First-principles data

1. GeO6Re2 [No. 136]: r²SCAN volume 10.4 Å³ per atom
2. YHfN2Cl [P3m1], (01-12) surface: r²SCAN (remark: may be polar) surface energy 0.85 J/m²
3. VBO4 [I-4], element: V: harmonic phonons in HSE06 (as a correction to r²SCAN's) lowest optical phonon at Γ (negative if imaginary) by HSE06 94 cm⁻¹, highest phonon at Γ without the LO shift by HSE06 1123 cm⁻¹, lowest phonon among the waves that double the cell (negative if imaginary) by HSE06 -10 cm⁻¹, top of the phonon spectrum by HSE06 1179 cm⁻¹
4. Ge2PdRb2S6 [No. 71]: rev-vdW-DF2 formation energy -0.65 eV per atom